formula	system	theory	remark	mean size of the quadrupole coupling C_Q of ⁶⁷Zn (highest of 8 quenched samples) [MHz]	scatter (1σ) of the mean size of the quadrupole coupling C_Q of ⁶⁷Zn (over 8 quenched samples) [MHz]	mean size of the quadrupole coupling C_Q of ⁷¹Ga (mean over 8 quenched samples) [MHz]	mean size of the quadrupole coupling C_Q of ⁷¹Ga (lowest of 8 quenched samples) [MHz]	mean size of the quadrupole coupling C_Q of ⁷¹Ga (highest of 8 quenched samples) [MHz]	scatter (1σ) of the mean size of the quadrupole coupling C_Q of ⁷¹Ga (over 8 quenched samples) [MHz]
amorphous 3:2:1 indium-gallium-zinc oxide	in the absence of defects	r²SCAN with semicore states	such values missed their lab check; a learned potential made the glass	22.5	0.6	17.6	15.7	19.4	1.2
amorphous 1:3:2 indium-gallium-zinc oxide	in the absence of defects	r2SCAN	such values missed their lab check; a learned potential made the glass	23.6	1.1	16.1	14.4	17.9	1.1